First-principles data

Calculations on an O atom (bonded to 2 Ga and 1 Zn; 3.31 Å from the defect) at interstitial H (charge -1; as a hydroxyl; nearest metals Ga at 2.4 Å, Zn at 2.4 Å, Ga at 2.7 Å, Ga at 2.9 Å and Ga at 2.9 Å) in a-GaZnO (Ga:Zn = 2:1) with DFT-r2SCAN (remark: such values missed their lab check; a learned potential made the glass; metals trap two of the electrons, and in HSE06 such forms are almost never as stable as charge +1; includes a lasting rearrangement of the glass) yield an oxygen-17 quadrupolar coupling C_Q of 5.68 MHz and an asymmetry parameter η of the electric field gradient tensor of 0.59.
Calculations on the gas-phase dissociative ionization e⁻ + SnHI3 → SnI3 + H⁺ + 2 e⁻ with ωB97M-V//ωB97X-D3(BJ) (remark: not checked against measurements) yield a 0 K thermochemical limit for the reaction of 16.15 eV.
Calculations on Si2H6 adsorbed on dehydrated amorphous SiO2 with 1.4 free OH groups per nm² and strained, exposed Si atoms (1.45 nm² surface unit cell) with r2SCAN+rVV10 (remark: not checked against measurements; a lower, reacted state exists; one patch of a glass that a learned potential made; the slab has a lower form) yield an E_ads of the molecule (negative = bound) of -0.50 eV.
With rev-vdW-DF2//r2SCAN+rVV10, we obtain for the reaction H2 → H* + H* on RuO2 (110), bare (1.18 nm² surface unit cell) (remark: r2SCAN+rVV10 missed its lab check on barriers; its electronic state is in doubt; r2SCAN+rVV10's magnetism here may be an artefact) a transition-state energy relative to the adsorbed state of 0.34 eV and a ΔE‡ relative to the separated reactants of -0.16 eV.
With DFT-HSE06, we obtain for an O–P defect pair (OC–PSi) in 3C-silicon carbide (space group F-43m) (most favourable atomic arrangement for each defect charge) (remark: the pair may not be bound; not checked against measurements) a change in defect formation energy at -1.5% volumetric strain under hydrostatic deformation, charge state +3, Fermi level at the VBM of -36 meV, a change in defect formation energy at +1.5% volumetric strain under hydrostatic deformation, charge state +3, Fermi level at the VBM of 31 meV, a ΔE_f at -2% biaxial strain in the (001) plane, lowest-energy defect orientation, q = +3, E_F = E_VBM of 172 meV, a ΔE_f at +2% biaxial strain in the (001) plane, lowest-energy defect orientation, q = +3, E_F = E_VBM of 481 meV, a change in defect formation energy at -1% strain under uniaxial stress along [110] for charge state +3, most favorable orientation, Fermi level at the VBM of 148 meV and a change in defect formation energy at +1% strain under uniaxial stress along [110] for charge state +3, most favorable orientation, Fermi level at the VBM of 87 meV.
Calculations on the aqueous reaction in which NH3 breaks the Ge-Ge bond of the Ge model cluster Ge(GeH3)(OH)2-GeH3 (with 3 extra water molecules treated explicitly, 1 mol L⁻¹ etchant, direct pathway involving no adduct) with ωB97M-V/SMD//B3LYP-D4 (remark: this method missed its lab check) yield a reactant complex (RC) electronic energy relative to infinitely separated reactants of -43.6 kJ/mol, an electronic energy of the first transition state relative to the separated reactants (Ge-N forms and Ge-Ge breaks) of 54.2 kJ/mol, an electronic energy ΔE of the intermediate (scissile bond broken, incoming group attached to the center) with respect to the free reactants of 51.5 kJ/mol, a TS2 electronic energy (H transfer, vs. free reactants) of 88.5 kJ/mol and a product complex (PC) electronic energy relative to infinitely separated reactants of -38.7 kJ/mol.
Calculations on polar Pca2₁ HfO2 containing Nd on 12.5% of cation sites together with compensating O-site vacancies on 3.12% of O sites (at zero stress, single quasirandom Hf28Nd4O62 supercell without domain walls, tensor axes: 1 long axis, 3 along P (P = 0 in fluorite)) with r2SCAN+rVV10 (remark: not checked against measurements; the polar phase is strongly distorted) yield a piezoelectric stress coefficient e33 of -0.39 C/m², a piezoelectric stress coefficient e31 of -0.18 C/m², a piezoelectric stress coefficient e32 of -0.54 C/m², a piezoelectric stress coefficient e15 of 0.24 C/m² and a piezoelectric stress coefficient e24 of 0.65 C/m².
Calculations on the reaction N-H* + HfCp2Cl2 → N-Hf(C5H5)Cl2* + CpH (HfCp2Cl2 = dichlorobis(cyclopentadienyl)hafnium) on a-Si3N4 with an areal density of 4.3 per nm² for NH2 and 4.3 per nm² for NH (1.16 nm² surface unit cell) with rev-vdW-DF2//r2SCAN+rVV10 (remark: r2SCAN+rVV10 missed its lab check on barriers; a higher saddle may lie on the way; its edge-sharing tetrahedra may be unusually reactive; one patch of a glass that a learned potential made; the slab has a lower form) yield a ΔE‡ relative to the separated reactants of 0.85 eV.